Nb₃Hf₅CN₇ (Pm), neutral niobium-site vacancy (V_Nb) (site 2 of 3), 32 atoms per supercell
functional: DFT-PBEsol
density of electronic states g(E) within roughly 0.4 eV on either side of the Fermi level: 0.285 states/eV per atom